Simulation summary

As measured, MnGaF5 (β, orthorhombic) has a density of 4.12 g/cm³ (297 K). With r2SCAN+U, we obtain for MnGaF5 (C2/c, No. 15) a density of 4.08 g/cm3 and an E_compound − E_competing phases of 10 meV per atom.
Calculations on CaInSb (Cmcm, No. 63) with vdW-DF-cx yield an atomic volume of 30.3 Å³ per atom.